formula; space group; theory; phonon free energy at 50 K [meV per atom]; phonon free energy at 100 K [meV per atom]; phonon free energy at 200 K [meV per atom]; phonon free energy at 298 K [meV per atom]; phonon free energy at 600 K [meV per atom]; phonon free energy at 1000 K [meV per atom]
HfMnSr2O6; I4/m, No. 87; r2SCAN+U; 60; 59; 48; 29; -65; -246
MgCaF4; C2/c, No. 15; r²SCAN; 53; 52; 43; 25; -69; -251
perovskite URbO3; -; r2SCAN+U; 45; 42; 28; 4; -110; -318
VCs2F4; I4/mmm, No. 139; r2SCAN+U; 35; 31; 11; -18; -150; -384